Calculated properties

With r²SCAN, we obtain for Ti migration by the vacancy mechanism in zinc-blende GaAs (F-43m) (path: the lowest for long-range travel, on Ga's site, paired with a vacancy of Ga, charge -2) (remark: a rival form or path lies close; this method missed its lab check) a migration barrier at a hydrostatic volume change of -1.5% of 1.859 eV, a migration barrier at a hydrostatic volume change of +1.5% of 1.835 eV, a migration barrier at -2% biaxial strain in the (001) plane in the most favourable orientation of 1.777 eV, a migration barrier at +2% biaxial strain in the (001) plane in the most favourable orientation of 1.723 eV, a migration barrier at -1% strain under uniaxial stress along [110] in the most favourable orientation of 1.830 eV and a migration barrier at +1% strain under uniaxial stress along [110] in the most favourable orientation of 1.815 eV.
Calculations on substitutional C on the In site (CIn) in cubic InAs (F4̄3m, no. 216) (charge state +1, free-carrier scattering neglected, defect concentration 1 × 10²⁰ cm⁻³) with HSE06 (partly with r2SCAN force constants) + T-matrix and Boltzmann transport (remark: the same calculation in r2SCAN missed its lab check on dopants that give free carriers; the defect's scattering is probably a little low; from a small supercell, whose images affect the defect strongly) yield a lattice thermal conductivity at 300 K (free paths limited by boundaries to 20 nm) of 2.66 W/(m K), a lattice thermal conductivity at 300 K (free paths limited by boundaries to 100 nm) of 5.29 W/(m K) and a lattice thermal conductivity at 300 K (free paths limited by boundaries to 1000 nm) of 10.5 W/(m K).
With RPBE//rev-vdW-DF2, we obtain for dissociation of adsorbed cyclo[CH(O)CH₂CHCHCHCH] into cyclo[CCHCH₂CH(O)CHCH]* and H* on Ru(101̄5) (remark: not checked against measurements) a reaction energy (each species adsorbed separately) of 0.34 eV.
With r2SCAN on HSE06 geometries, we obtain for substitutional Ge on the Si site next to substitutional Ge on the Si site (GeSi–GeSi) in α-quartz SiO₂ (charge -1, spin 1/2, about C1 symmetry, nucleus: Ge with 4 O at 1.79 to 1.92 Å, part of the defect and with the most spin) (remark: this charge is never the stable one; the isotropic part lacks core polarization) an isotropic ⁷³Ge hyperfine coupling a of -615 MHz and an axial ⁷³Ge hyperfine coupling b (A∥ = a + 2b) of -11.2 MHz.